First-principles data

Calculations on the gas-phase ion-pair formation e⁻ + AlCl(SMe) → Al(SMe)⁺ + Cl⁻ + e⁻ with r²SCAN-D4//ωB97X-D3(BJ) (remark: not checked against measurements) yield a thermodynamic energy threshold E_thr at 0 K of 8.09 eV.
With B2GP-PLYP-D3(BJ)//ωB97X-D3(BJ), we obtain for the gas-phase dissociative ionization e⁻ + WF(OH) → W(OH)⁺ + F + 2 e⁻ (remark: not checked against measurements; a ground state's spin is unsure) a thermodynamic energy threshold E_thr at 0 K of 13.77 eV.
With CCSD(T)//ωB97X-D3(BJ), we obtain for the gas-phase dissociative ionization e⁻ + C2HCl3 → CCl2 + CHCl⁺ + 2 e⁻ (parent molecule: trichloroethylene) a thermodynamic energy threshold E_thr at 0 K of 14.86 eV.
Calculations on the gas-phase dissociative ionization e⁻ + Ta(NEt)F3 → TaF3 + NEt⁺ (rearranged) + 2 e⁻ with B2GP-PLYP-D3(BJ)//ωB97X-D3(BJ) (remark: not checked against measurements) yield a thermodynamic energy threshold E_thr at 0 K of 12.93 eV.
With PBE0-D3(BJ)//ωB97X-D3(BJ), we obtain for the gas-phase electron-impact dissociative ionization e + C₂F₃I → CFI⁺ + CF₂ + 2e (parent molecule: trifluoroiodoethylene) a thermodynamic energy threshold E_thr at 0 K of 13.16 eV.
Calculations on the electron-induced dipolar dissociation of gaseous CoS₂ into S⁻ and CoS⁺ with r²SCAN-D4//ωB97X-D3(BJ) (remark: not checked against measurements; a ground state's spin is unsure) yield a thermodynamic energy threshold E_thr at 0 K of 9.08 eV.
With r²SCAN-D4//ωB97X-D3(BJ), we obtain for the gas-phase electron-impact dissociative ionization Co(CO)(NO)(OH₂) + e⁻ → CO⁺ + Co(NO)(OH₂) + 2e⁻ (remark: not checked against measurements) a thermodynamic energy threshold E_thr at 0 K of 15.86 eV.
Calculations on the gas-phase electron-impact dissociative ionization S(NH₂)₂ + e⁻ → NH₂⁺ + H₂NS + 2e⁻ with CCSD(T)//ωB97X-D3(BJ) (remark: not checked against measurements) yield a thermodynamic energy threshold E_thr at 0 K of 13.62 eV.